DFT results

## orthorhombic Ga2CuAsSe2 (Cmc21, orthorhombic), (010) surface, 6.8 Å thick film
hybrid DFT (HSE06) results
mean distance to the closest neighbouring atom: 2.381 Å
z_max − z_min of the slab's atomic positions: 5.425 Å
min. internuclear distance: 2.348 Å

## monoclinic Sc4SSe5 (C2/m, monoclinic), selenium-site bromine (site 1 of 3), site fraction 1/15
r²SCAN+SOC results
remark: doubtful: it includes the strain energy of another functional's geometry
substitution energy: -0.33 eV

## tetragonal SnCd4S5 (I4/mmm, tetragonal), (110) surface, 10.9 Å thick film
DFT (PBEsol) results
workfunction: 4.35 eV

## SnGaMn, slab cut parallel to the (001) plane, thickness ~12 Å, Zn replacing the outermost Sn atoms
PBEsol+DMFT results
max. long-lived d moment (PM state): 2.235 μ_B
maximum instantaneous local moment of a d shell: 2.781 μ_B

## VCr2Mn3 (P4/mmm), neutral Mn vacancy (next to 4 Cr and 4 V), 24-atom cell
DFT (r2SCAN) results
avg. 1NN radial relaxation around the defect (+ outward, − inward): -0.050 Å
displacement d_max of the most displaced host atom: 0.114 Å

## monoclinic SnNaF2Cl (P21/m, monoclinic), (110) surface, 10.0 Å thick film
vdW-DF3-opt2 results
theoretical smallest direct gap: 3.767 eV

## hexagonal Zn2Ni3Ba (P6/mmm, hexagonal), neutral antisite nickel on the zinc sublattice, 36 atoms per supercell
DFT (r2SCAN) results
avg. 1NN radial relaxation around the defect (+ outward, − inward): -0.032 Å
displacement d_max of the most displaced host atom: 0.064 Å

## trigonal FeTi3Zr3Se2 (P31m, trigonal)
r²SCAN+rVV10 results
D(E) averaged from about 0.4 eV below to about 0.4 eV above EF: 0.703 states/eV per atom

## tetragonal Ni2ZrSi2 (I4/mmm, tetragonal), silicon-site vanadium, site fraction 1/10
DFT (PBEsol) results
substitution energy: 2.95 eV

## trigonal SbTe (P-3m1, trigonal), antimony-site molybdenum (site 1 of 3), site fraction 1/18
PBEsol+DMFT results
max. long-lived d moment (PM state): 2.652 μ_B
maximum instantaneous local moment of a d shell: 2.961 μ_B

## hexagonal TaHfB4 (P6/mmm, hexagonal), (11-20) surface, 4.7 Å thick film
rMS-RPBEl results
remark: doubtful: it includes the strain energy of another functional's geometry
specific surface energy: 3.11 J m-2

## double perovskite barium dysprosium niobate, oxygen-site chlorine, x_Cl = 8.33%
PBEsol+DMFT results
max. long-lived d moment (PM state): 0.803 μ_B
maximum instantaneous local moment of a d shell: 1.501 μ_B

## Mo6PtAl (P-4m2), neutral Al-on-Pt antisite, 32-atom cell
HSEsol results
D(E) averaged from about 0.4 eV below to about 0.4 eV above EF: 0.521 states/eV per atom

## MoWS2Te2, neutral antisite sulfur on the tellurium sublattice (next to 2 Mo and 1 W) in a sheet, 36 atoms per supercell
HSE12s results
remark: doubtful
conduction band minimum below the vacuum level: 3.30 eV

## monoclinic Sn2SrSe3 (C2/m, monoclinic)
DFT (PBEsol) results
theoretical largest eigenvalue gap in the neighborhood of the Fermi level: 0.488 eV
theoretical energy of the lowest unoccupied state relative to the highest occupied state: 0.488 eV

## monoclinic GaInN2 (Pm, monoclinic), gallium-site silicon (site 2 of 3), site fraction 1/6
PBEsol+D3(BJ) results
remark: doubtful: it includes the strain energy of another functional's geometry
substitution energy: -0.80 eV

## MnTiF6 (Fm-3m), (001) surface, 4.0 Å film
HISS results
theoretical Eg: 5.25 eV

## rhombohedral TlCsO2 (R-3m, rhombohedral), (11-20) surface, 7.1 Å thick film
revTPSS results
IP: 4.05 eV

## triclinic Al3B5N5P3 (P1, triclinic), neutral phosphorus vacancy (next to 4 B), 32 atoms per supercell
r²SCAN+D3(BJ) results
total spin magnetic moment of the cell: 1 μ_B
max. atomic spin moment ms: 0.135 μ_B

## V2Ru3Ge2 (R3m)
DFT (PBEsol) results
frequency of the lowest Γ-point optical mode (negative values denote imaginary frequencies): 129.1 cm^-1

## L21 AlCo2Ta, cobalt-site manganese, site fraction 1/16
rev-vdW-DF2 results
D(E) averaged from about 0.4 eV below to about 0.4 eV above EF: 0.555 states/eV per atom
spin polarisation of the electronic states near the Fermi level: 7.28 %
total spin magnetic moment of the cell: 13.77 μ_B
max. atomic spin moment ms: 1.029 μ_B

## tetragonal calcium tungsten oxide (CaWO4) (I41/amd, tetragonal), oxygen-site fluorine, site fraction 1/24
DFT (r2SCAN) results
total spin magnetic moment of the cell: 1 μ_B

## Sc3MnAl3Si2 (P-62m)
DFT (PBEsol) results
remark: not the ground state; without LO-TO splitting
maximum zone-center phonon frequency (no LO-TO splitting): 370 cm^-1

## monoclinic Sn3Si13 (Cm, monoclinic), neutral silicon vacancy (site 5 of 13), silicon-rich, 32 atoms/cell
hybrid DFT (HSE06) results
remark: doubtful: it includes the strain energy of another functional's geometry
energy of formation: 2.23 eV